How well do first-principles methods describe Pb2NiWO6 (Fm-3m)?

Lattice constant a. Calculations give 8.056 Å with PBE+U and 7.947 Å with r2SCAN. Measurements give 7.977 Å (cubic form).